Computed values

compound; symmetry; system; theory; remark; result
Mg6YAg4; P-6m2; neutral Mg vacancy (13-fold site), 33-atom cell; HSE06; -; electronic DOS in a window of about ±0.4 eV centered on the Fermi energy 0.370 states/eV per atom
MgNiO3; #148; -; TM; doubtful; directionally averaged hole effective mass (harmonic mean) 6.242 m_0